First-principles data

With HSE06, we obtain for Cs2LiCl3 (Cmcm) a calculated Eg^dir of 6.63 eV.
Calculations on Ba3VO5 (I4/mcm) with PBE yield a calculated density of 5.63 g/cm^3, a formation energy with respect to competing phases of 13 meV/atom, an E_coh of 5.63 eV atom⁻¹ and a total DOS at the Fermi energy of 0.71 per eV per atom.